rhombohedral LaAlO3 (space group R-3c), neutral La vacancy, 40-atom cell; PBE+D3(BJ) (remark: doubtful: the moment doesn't fit the electron count, so bands are partly filled on this k-mesh); cell spin magnetic moment 1.666 μB; highest spin moment of any atom 0.086 μB
HPbOCl (space group Pnma), Sb substituting for Pb, 1 in 8; DFT-LDA; cell spin magnetic moment 1 μB; highest spin moment of any atom 0.296 μB
tetragonal Sc<sub>2</sub>Au<sub>2</sub>SnGe (space group P-4m2, no. 115), Mn<sub>Sc</sub> (site 2 of 2), substitution level 1/8; r2SCAN+rVV10 (remark: doubtful: the moment doesn't fit the electron count, so bands are partly filled on this k-mesh); cell spin magnetic moment 4.222 μB; highest spin moment of any atom 4.285 μB
rhombohedral CoZnO<sub>3</sub> (space group R-3, no. 148), Mg<sub>Zn</sub>, substitution level 1/8; GGA-PBE; cell spin magnetic moment 8 μB; highest spin moment of any atom 0.709 μB
GeSb2Te4, Ga substituting for Ge in a sheet, 1 in 4; GGA-PBEsol (remark: doubtful); cell spin magnetic moment 0.190 μB; highest spin moment of any atom 0.028 μB
monoclinic Ag<sub>3</sub>Cu<sub>5</sub>O<sub>4</sub> (space group P2/m, no. 10), neutral Vac<sub>Ag</sub> (site 2 of 3), 24-atom host supercell; GGA-PBE (remark: doubtful); cell spin magnetic moment 0.336 μB; highest spin moment of any atom 0.027 μB
orthorhombic Th<sub>2</sub>CeO<sub>6</sub> (space group Immm, no. 71), neutral Vac<sub>Ce</sub>, 36-atom host supercell; r²SCAN; cell spin magnetic moment 4 μB; highest spin moment of any atom 0.402 μB
EuTe (space group I4/mmm), Yb substituting for Eu, under -2% of biaxial strain in the (001) plane, 25% Yb; HSE (remark: 4f moments left out); cell spin magnetic moment 21 μB; highest spin moment of any atom 6.723 μB
gallium nitride, neutral Vac<sub>N</sub>, 36-atom host supercell; PBE+D3(BJ) (remark: doubtful); cell spin magnetic moment 0.389 μB; highest spin moment of any atom 0.050 μB
trigonal W<sub>3</sub>MoS<sub>3</sub>Se<sub>5</sub> (space group P3m1, no. 156), Sb<sub>Se</sub> (site 4 of 5), substitution level 1/15; GGA-PBE (remark: doubtful); cell spin magnetic moment 0.103 μB; highest spin moment of any atom 0.032 μB
TiSiO4 (space group P321), Ga substituting for Si, 1 in 6; r2SCAN+rVV10; cell spin magnetic moment 1 μB; highest spin moment of any atom 0.119 μB
CoNi3Al4 (space group P4/mmm), Au substituting for Co, 1 in 4; GGA-PBEsol (remark: doubtful); cell spin magnetic moment 1.394 μB
rhombohedral PbCdSSe (space group R3m, no. 160), neutral Vac<sub>Pb</sub>, 28-atom host supercell; rVV10 (remark: doubtful); cell spin magnetic moment 0.162 μB; highest spin moment of any atom 0.017 μB
Al2Se3 (space group Cc), Sb substituting for Se (site 1 of 3), 16.7% Sb; GGA-PBEsol (remark: doubtful); cell spin magnetic moment 0.366 μB; highest spin moment of any atom 0.101 μB
rutile-type silica, Ag<sub>Si</sub>, substitution level 1/8; B3LYP (remark: doubtful); cell spin magnetic moment 0.000 μB; highest spin moment of any atom 0.000 μB
rhombohedral cadmium metastannate (space group R32, no. 155), neutral Vac<sub>Sn</sub>, 30-atom host supercell; r²SCAN; cell spin magnetic moment 4 μB; highest spin moment of any atom 0.520 μB
Ga2NbSbO8 (space group Cm), neutral Ga vacancy (site 2 of 2), 36-atom cell; GGA-PBEsol (remark: doubtful); cell spin magnetic moment 3 μB
monoclinic hafnium silicate (space group P2<sub>1</sub>, no. 4), Fe<sub>Si</sub> (site 1 of 2), substitution level 1/4; GGA-PBEsol; cell spin magnetic moment 4 μB; highest spin moment of any atom 2.673 μB
monoclinic TlBS<sub>3</sub> (space group P2<sub>1</sub>/c, no. 14), Si<sub>Tl</sub>, dopant: Si, 12.5%; GGA-PBEsol; cell spin magnetic moment 1.003 μB; highest spin moment of any atom 0.158 μB
hexagonal molybdenum ditelluride, neutral Mo<sub>Te</sub>, 24-atom simulation cell, +1% equibiaxial strain parallel to (0001); DFT-LDA; cell spin magnetic moment 0.000 μB; highest spin moment of any atom 0.000 μB
monoclinic GeSi<sub>5</sub>N<sub>8</sub> (space group Pm, no. 6), neutral Vac<sub>N</sub> (site 8 of 8), 28-atom host supercell; GGA-PBE (remark: doubtful); cell spin magnetic moment 0.458 μB; highest spin moment of any atom 0.139 μB
trigonal W<sub>4</sub>Se<sub>7</sub>Te (space group P3m1, no. 156), neutral Vac<sub>W</sub> (site 2 of 4), 36-atom host supercell; PBE+D3(BJ); cell spin magnetic moment 0.044 μB; highest spin moment of any atom 0.005 μB
CsCl-type cesium iodide, neutral Vac<sub>I</sub>, 32-atom host supercell; GGA-PBE; cell spin magnetic moment 0.961 μB; highest spin moment of any atom 0.007 μB
rhombohedral MgScAlO<sub>4</sub> (space group R3m, no. 160), Zn<sub>Al</sub>, substitution level 1/4; GGA-PBE; cell spin magnetic moment 0.999 μB; highest spin moment of any atom 0.192 μB
Ba3MgNb2O9 (space group P-3m1), neutral O vacancy (next to 2 Nb), 30-atom cell; r²SCAN; cell spin magnetic moment 0.001 μB; highest spin moment of any atom 0.000 μB
CuCrO2 (space group C2/m), neutral Cr-on-Cu antisite, 32-atom cell; LAK; cell spin magnetic moment 4.999 μB; highest spin moment of any atom 3.964 μB
trigonal MgZn<sub>3</sub>S<sub>4</sub> (space group P3m1, no. 156), As<sub>S</sub> (site 2 of 4), dopant: As, 6.25%; GGA-PBEsol (remark: doubtful: the moment doesn't fit the electron count, so bands are partly filled on this k-mesh); cell spin magnetic moment 0.557 μB; highest spin moment of any atom 0.143 μB
hexagonal In<sub>2</sub>MnFeO<sub>6</sub> (space group P-6m2, no. 187), neutral O<sub>i</sub>, 30-atom host supercell; HSEsol (remark: not the ground state); cell spin magnetic moment 25 μB; highest spin moment of any atom 3.594 μB
tetragonal Sr<sub>4</sub>As<sub>2</sub>O (space group I4/mmm, no. 139), Te<sub>As</sub>, substitution level 1/10; r²SCAN (remark: doubtful); cell spin magnetic moment 0.146 μB; highest spin moment of any atom 0.003 μB
hexagonal La<sub>2</sub>Si<sub>3</sub>O<sub>9</sub> (space group P6<sub>3</sub>/m, no. 176), neutral Vac<sub>La</sub>, 28-atom host supercell; PW91; cell spin magnetic moment 3 μB; highest spin moment of any atom 0.381 μB
trigonal HfZrS<sub>2</sub>Se<sub>2</sub> (space group P3m1, no. 156), N<sub>S</sub> (next to 3 Zr), substitution level 1/8; DFT-LDA (remark: doubtful); cell spin magnetic moment 0.000 μB; highest spin moment of any atom 0.000 μB
WMoSe4 (space group P-6m2), neutral H interstitial, 24-atom cell; optB86b-vdW (remark: doubtful); cell spin magnetic moment 0.006 μB; highest spin moment of any atom 0.002 μB